Calculated properties

## PuH2 (Fm-3m), neutral H vacancy, 24-atom cell
r²SCAN+SOC results
remark: not the ground state
density of states within about 0.4 eV of the Fermi energy: 0.985 states/eV per atom
net spin magnetic moment per cell: 43.18 μ_B
maximum local spin moment: 5.129 μ_B
largest absolute orbital contribution to an atom's magnetic moment: 1.642 μ_B